Simulation summary

Calculations on MnRh4Al3 intermetallic [I4/mmm] with DFT (r2SCAN) yield a Bader volume averaged over Mn sites of 9.9 Å3, a Bader volume averaged over Rh sites of 20.3 Å3 and a Bader volume averaged over Al sites of 5.3 Å3.

Calculations on titanium aluminum oxide (Ti2AlO) [P63/mmc] with DFT (r2SCAN) yield a PDOS(EF) of titanium 3d orbitals per eV per atom of Ti of 1.03, a PDOS(EF) of aluminum 3p orbitals per eV per atom of Al of 0.084 and a PDOS(EF) of oxygen 2p orbitals per eV per atom of O of 0.15.

Calculations on MnGe2F6 [C2/c] with r2SCAN+U shifted to the HSE06 gap yield a refractive index n (λ → ∞) of 1.66, an electronic dielectric constant of 2.74, an index of refraction at 589 nm of 1.68, a long-wavelength birefringence of 0.043, a birefringence at 589 nm of 0.052 and a Vd of 33.

Calculations on LiOH·H2O [C2/m] with r2SCAN+rVV10 yield a K0 of 39 GPa.